First-principles data

| compound | space group | theory | formation energy [eV per atom] |
|---|---|---|---|
| Ag<sub>3</sub>Ge<sub>5</sub>As<sub>2</sub>P<sub>4</sub> | I-42m, no. 121 | DFT-r2SCAN | -0.04 |
| CdBi<sub>2</sub>Se<sub>4</sub> | Fd-3m, no. 227 | DFT-r2SCAN | -0.49 |
| Sn<sub>2</sub>Ru<sub>4</sub>TiZr | P4/mmm, no. 123 | DFT-HSE06 | -0.85 |
| Mo<sub>2</sub>Tm<sub>2</sub>O<sub>7</sub> | Cmc2<sub>1</sub>, no. 36 | r²SCAN+U | -2.81 |